* AlZr3Si2Se3 (space group Pmmn): DFT (r2SCAN) bulk modulus 111 GPa
* Ni₄Zn₃Ge (space group Im3̄m): DFT (r2SCAN) bulk modulus 174 GPa
* Pd2SiSe4 (space group I4/m): rev-vdW-DF2 net magnetic moment 0.00 μB/atom
* CaInTe₂ (space group P4/mmm), (001) surface plane: DFT (r2SCAN) (remark: on the CaTe side of (001), O next to Ca, H to Te) barrier to splitting gaseous H2O in r2SCAN 0.90 eV, barrier to splitting adsorbed H2O in r2SCAN 1.61 eV, transition-state energy for splitting H2O in r2SCAN 0.9 eV, energy of H2O's fragments side by side in r2SCAN 0.82 eV